chalcopyrite AlLiTe2 | G0W0 from HSE06 | smallest direct quasiparticle gap from G0W0 on top of HSE06: 3.89 eV | excess of the smallest direct quasiparticle bandgap over the fundamental one in one-shot GW from HSE06: 0.00 eV
YFe4B (yttrium iron boride) (P6/mmm, No. 191), double counting: fixed, bands: r2scan, kelvin: 600 | r²SCAN+DMFT at 600 K with a fixed double counting | proportion of states on the magnetic ions at the poorer edge of the DMFT band gap, defined as 0 if the gap is absent or set by a broad band: 0.00 %